{"compound": "trigonal IO6PbSc", "space_group": "P312, trigonal", "method": "hybrid DFT (HSE06)", "min. optical phonon freq. at Γ (imag. as negative) [cm⁻¹]": 70.39}
{"compound": "Ba3CoO6", "space_group": "C2/m", "method": "DFT (PBEsol)", "mean atomic volume [A^3/atom]": 15.4}